formula & symmetry & theory & colour CIELAB (L*) & colour CIELAB (a*) & colour CIELAB (b*) & colour CIELAB (C*) \\
\hline
Nb2CrRu & Fm-3m & r2SCAN & 84 & 2 & 3 & 4 \\